First-principles data

otherwise H-covered Si(110), loss peak (mostly the Si-H stretch of SiH bonded to three Si) in the infrared difference spectrum (after less before, reacting groups only, field normal to the surface, 20 cm-1 line width) of the step Si2H5* → SiH* + SiH4(g) (at two bonded surface atoms (Si-Si2H5 and Si-H)), 1.3 nm² cell
functional: r2SCAN+rVV10
remark: the product may have lower forms
harmonic wavenumber: 2154 cm-1

gaseous ZrS2⁻, doublet, anion of: zirconium disulfide
functional: ωB97X-D3(BJ)
harmonic wavenumber (mode 1 of 3 in ascending order): 126 cm-1
harmonic wavenumber (mode 2 of 3 in ascending order): 502 cm-1
harmonic wavenumber (mode 3 of 3 in ascending order): 505 cm-1

amorphous SiO₂ surface carrying 4.1 × 10¹⁴ OH/cm², band of the umbrella of CH3 bonded to C (mixed with the wag of CH2 bonded to C and N; 3 modes per cell) at the reacting site after the step O-H* + Hf(NEtMe)4 → O-Hf(NEtMe)3* + HNEtMe, 1.5 nm² supercell
functional: rev-vdW-DF2
remark: such values missed their lab check in r2SCAN+rVV10; one small patch, and a learned potential made the glass; the product may have lower forms
harmonic wavenumber (intensity-weighted mean): 1362 cm-1

hydroxylated monoclinic HfO₂(1̄11) with terminal and bridging OH densities of 2.3 and 2.3 nm⁻² respectively, band of the Hf-O stretch of OH bonded to Hf (mixed with the torsion of OH bonded to Hf; one mode per cell) at the reacting site after the step (O)2HfCl2* + H2O → (O)2HfCl(OH)* + HCl (earlier: HfCl4 binds at O-H and loses Cl as HCl, then the grafted group loses Cl as HCl to another O-H), 1.3 nm² supercell
functional: r2SCAN+rVV10
remark: such values missed their lab check in r2SCAN+rVV10; the product may have lower forms
harmonic wavenumber: 547 cm-1

gaseous GeOCl⁻, singlet, anion of: chlorooxogermanium
functional: ωB97X-D3(BJ)
harmonic wavenumber (mode 1 of 3 in ascending order): 186 cm-1
harmonic wavenumber (mode 2 of 3 in ascending order): 258 cm-1
harmonic wavenumber (mode 3 of 3 in ascending order): 941 cm-1

β-Si3N4(0001) with 6.0 NH2 and 6.0 NH per nm², band of the antisymmetric C-H stretch of CH3 bonded to Si (4 modes per cell) at the reacting site after the step N-H* + SiMe3Cl → N-SiMe2Cl* + CH4, 1.5 nm² cell
functional: HSE06-D3(BJ)
remark: such values missed their lab check in r2SCAN+rVV10; the product may have lower forms
harmonic wavenumber (intensity-weighted mean): 3136 cm-1

H–Ge(100)(2×1) with one Ge–H bond per dimer atom, gain peak (mostly the antisymmetric deformation of CH3 bonded to N) in the infrared difference spectrum (after less before, reacting groups only, field normal to the surface, 20 cm-1 line width) of the step Ge-H* + Hf(NEtMe)4 → Ge-Hf(NEtMe)3* + HNEtMe, 1.3 nm² supercell
functional: r2SCAN+rVV10
remark: the product may have lower forms
harmonic wavenumber: 1500 cm-1

clean Ru(0001) surface, band of the in-plane vibration of H bonded to three Ru (the lower in wavenumber of 2 such; one mode per cell) at the reacting site after the step EtSH → SEt* + H* (EtSH dissociates at a bond to H), 1.0 nm² supercell
functional: PBEsol
remark: such values missed their lab check in r2SCAN+rVV10; the product may have lower forms
harmonic wavenumber: 795 cm-1

GaN, phosphorus-on-gallium substitution (P_Ga), charge +2, C3v symmetry, local vibrational mode: the 3rd highest of 5, mainly a stretch of N-P
functional: PBEsol at r2SCAN's lattice
remark: may lie within the host's longitudinal optical band
harmonic wavenumber: 767 cm-1

4H-SiC in P63mc, B on Si's site next to interstitial C, 4H polytype, charge 0, Cs symmetry, local vibrational mode: the 2nd highest of 5
functional: PBEsol at r2SCAN's lattice
harmonic wavenumber: 1064 cm-1

CuAu-I ordered InGaAs₂ in P4̄m2, no. 115, silicon–hydrogen complex (Si_Ga–Hᵢ), In and Ga in alternate (001) planes (the real alloy is mostly random), charge 0, Cs symmetry, local vibrational mode: the highest of 5, mainly a stretch of Si-H
functional: HSE06 at r2SCAN's lattice
harmonic wavenumber (64-site cell, one k-point): 1947 cm-1

AlN(0001) slab with its topmost Al atoms present as 75% Al–OH and 25% Al–H₂O, band of the bend of OH bonded to Al (mixed with the Al-O stretch of OH bonded to Al; torsion of OH2 bonded to Al; the lower in wavenumber of 2 such; 7 modes per cell), 1.0 nm² supercell
functional: r2SCAN+rVV10
remark: the slab has an unscreened polarization field; noisy force constants
harmonic wavenumber (intensity-weighted mean): 803 cm-1
harmonic wavenumber with D in place of H: 634 cm-1

bixbyite In2O3 in Ia-3, N on O's site next to a vacancy of In, charge +2, C1 symmetry, local vibrational mode: the 2nd highest of 3 found about its light atoms, an asymmetric O-N-O stretch
functional: RPBE at r2SCAN's lattice
remark: its lab check passed, but had no case like this; the defect has a further local mode, which wasn't calculated
harmonic wavenumber: 1159 cm-1

gaseous GaCl2Br⁻, doublet, anion of: bromodichlorogallium
functional: ωB97X-D3(BJ)
harmonic wavenumber (mode 1 of 6 in ascending order): 88 cm-1
harmonic wavenumber (mode 2 of 6 in ascending order): 100 cm-1
harmonic wavenumber (mode 3 of 6 in ascending order): 132 cm-1
harmonic wavenumber (mode 4 of 6 in ascending order): 244 cm-1
harmonic wavenumber (mode 5 of 6 in ascending order): 328 cm-1
harmonic wavenumber (mode 6 of 6 in ascending order): 338 cm-1

gaseous YCl2⁻, singlet, anion of: yttrium dichloride
functional: ωB97X-D3(BJ)
harmonic wavenumber (mode 3 of 4 in ascending order): 283 cm-1
harmonic wavenumber (mode 4 of 4 in ascending order): 333 cm-1

gaseous GeCl(OH)⁺, doublet, cation of: chloro(hydroxo)germanium
functional: ωB97X-D3(BJ)
harmonic wavenumber (mode 1 of 6 in ascending order): 183 cm-1
harmonic wavenumber (mode 2 of 6 in ascending order): 394 cm-1
harmonic wavenumber (mode 3 of 6 in ascending order): 476 cm-1
harmonic wavenumber (mode 4 of 6 in ascending order): 760 cm-1
harmonic wavenumber (mode 5 of 6 in ascending order): 843 cm-1
harmonic wavenumber (mode 6 of 6 in ascending order): 3776 cm-1